Calculated properties

[HSE06] Sr2As6O11 (space group P1): calculated Eg^dir = 4.53 eV, calculated band gap with SOC = 4.26 eV
[r2SCAN+rVV10] gallium selenide (space group No. 12): mdh* = 0.60 m₀, valence band effective density of states Nv at room temperature = 1.2e+19 cm^-3, energy separation ΔE to the next valence band = 1.07 eV